Al3AgAs2Se2 [P-4m2, tetragonal] was studied in HSEsol, where its calculated widest DOS gap near the Fermi level EF equals 1.979 eV and its calculated E_LUMO − E_HOMO equals 1.979 eV.
Within r²SCAN, a substitutional Co impurity at the Ru site in RuYP [P-62m, hexagonal] (1 in 9) is found to have an energy of substitution of 0.85 eV.
A (11-20) slab of AlCo [P3m1, trigonal] (8.0 Å film) was studied in HSE06 (remark: doubtful: it includes the strain energy of another functional's geometry), where its surface energy σ equals 1.61 J m-2.
Within PET-MAD-S 1.6 (machine-learned potential), the (110) surface of RhCu4Al5 [P4/m] (9.3 Å film) is found to have a surface energy σ of 1.58 J m-2.